Computed values

A Ga atom (neighbours O at 1.86, 1.87 and 1.87 Å; H at 1.64 Å; nearest metal Ga at 3.01 Å; 1.64 Å from the defect) at interstitial H (charge -1; as H on metal; nearest metals Ga at 1.6 Å, In at 1.9 Å, Ga at 2.9 Å, In at 3.3 Å and Ga at 3.4 Å) in amorphous In-Ga-Zn-O (In:Ga:Zn = 2:3:1) was studied in DFT-r2SCAN (remark: such values missed their lab check; a learned potential made the glass; usually not the lowest form at this charge; includes a lasting rearrangement of the glass), where its nuclear quadrupole coupling constant C_Q of ⁷¹Ga equals -13.4 MHz and its η (EFG) equals 0.51.
A Ga atom (with a share of the trapped electrons; neighbours O at 1.91, 1.92 and 1.95 Å; nearest metal In at 2.66 Å; 1.57 Å from the defect) at an O vacancy holding one H (charge -1; as H on metal; the missing O was bonded to 1 In and 2 Ga; nearest metals Ga at 1.6 Å, In at 1.7 Å, Ga at 2.2 Å, Ga at 3.3 Å and In at 3.4 Å) in amorphous ternary oxide containing indium and gallium in a mole ratio of 1 to 5 was studied in LAK on r2SCAN geometries (remark: such values missed their lab check; a learned potential made the glass; metals trap two of the electrons, and in HSE06 such forms are almost never as stable as charge +1; includes a lasting rearrangement of the glass; the sign means little, as η is near 1), where its nuclear quadrupole coupling constant C_Q of ⁷¹Ga equals -24.5 MHz and its η (EFG) equals 0.92.
Within HSE06 on r2SCAN geometries, a Ga atom (bonded to 4 O; 3.21 Å from the defect) at an O vacancy holding one H (charge -1; as H on metal; the missing O was bonded to 2 Ga and 1 Zn; nearest metals Ga at 1.4 Å, Zn at 1.8 Å, Ga at 2.2 Å, Ga at 3.1 Å and Ga at 3.2 Å) in amorphous ternary oxide containing gallium and zinc in a mole ratio of 2 to 1 (remark: such values missed their lab check; a learned potential made the glass; metals trap two of the electrons) is found to have a nuclear quadrupole coupling constant C_Q of ⁷¹Ga of -15.3 MHz.
A Ga atom (bonded to 4 O; 3.75 Å from the defect) at an O vacancy holding one H (charge -1; as H on metal; the missing O was bonded to 2 Ga and 1 Zn; nearest metals Zn at 1.7 Å, Ga at 1.7 Å, Ga at 2.1 Å, Zn at 3.4 Å and Ga at 3.5 Å) in amorphous ternary oxide containing gallium and zinc in a mole ratio of 1 to 1 was studied in HSE06 on r2SCAN geometries (remark: such values missed their lab check; a learned potential made the glass; metals trap two of the electrons; the sign means little, as η is near 1), where its nuclear quadrupole coupling constant C_Q of ⁷¹Ga equals 21.7 MHz.
Within LAK on r2SCAN geometries, a Ga atom (bonded to 5 O; to 6 O without the defect; 2.35 Å from the defect) at an O vacancy holding one H (charge +1; as H on metal; the missing O was bonded to 3 Ga; nearest metals Ga at 1.7 Å, Ga at 1.9 Å, Ga at 2.4 Å, Ga at 3.6 Å and Ga at 3.8 Å) in amorphous In-Ga-Zn-O (In:Ga:Zn = 1:4:1) (remark: such values missed their lab check; a learned potential made the glass) is found to have a nuclear quadrupole coupling constant C_Q of ⁷¹Ga of 14.3 MHz.
Within LAK on r2SCAN geometries, a Ga atom (bonded to 4 O; 2.35 Å from the defect) at an O vacancy (charge +2; the missing O was bonded to 1 In and 2 Ga; nearest metals Ga at 2.1 Å, In at 2.3 Å, Ga at 2.4 Å, Ga at 3.0 Å and In at 3.5 Å) in amorphous In-Ga oxide (In:Ga = 1:1) (remark: such values missed their lab check; a learned potential made the glass) is found to have a nuclear quadrupole coupling constant C_Q of ⁷¹Ga of 12.7 MHz.
A Ga atom (neighbours O at 1.85, 1.92, 1.92, 1.97 and 2.22 Å; nearest metal Ga at 2.95 Å; 3.56 Å from the defect) at an O vacancy (charge +2; the missing O was bonded to 3 Ga; nearest metals Ga at 1.6 Å, Ga at 2.1 Å, Ga at 2.2 Å, Ga at 3.1 Å and Ga at 3.3 Å) in Ga2O3 (amorphous) was studied in LAK on r2SCAN geometries (remark: such values missed their lab check; a learned potential made the glass; includes a lasting rearrangement of the glass), where its nuclear quadrupole coupling constant C_Q of ⁷¹Ga equals 27.2 MHz and its η (EFG) equals 0.10.
Within LAK on r2SCAN geometries, a Ga atom (bonded to 4 O; to 5 O without the defect; 2.84 Å from the defect) at interstitial H (charge -1; as a hydroxyl; nearest metals Ga at 2.4 Å, In at 2.6 Å, Ga at 2.7 Å, Ga at 2.8 Å and Ga at 3.1 Å) in amorphous ternary oxide containing indium and gallium in a mole ratio of 1 to 2 (remark: such values missed their lab check; a learned potential made the glass; metals trap two of the electrons, and in HSE06 such forms are almost never as stable as charge +1; includes a lasting rearrangement of the glass) is found to have a nuclear quadrupole coupling constant C_Q of ⁷¹Ga of 23.1 MHz.